Calculated properties

- cubic boron nitride, O-vacancy pair (ON–VB), charge 0, spin 1, about C3v symmetry, nucleus: O with 3 B at 1.53 Å, part of the defect, 2.8 Å from the atom with the most spin: HSE06 ¹⁷O HFC principal value Aii (lowest in magnitude) 3.95 MHz, principal component of A(¹⁷O) with the second-largest magnitude 3.95 MHz, ¹⁷O A-tensor eigenvalue of largest magnitude 4.16 MHz, core correction A1c to the ¹⁷O Fermi-contact hyperfine coupling 0.17 MHz